First-principles data

DFT (r2SCAN) run on Na2 O6 Pd1 Tl2 (C2/m) finished: conduction-band effective mass = 0.51 m₀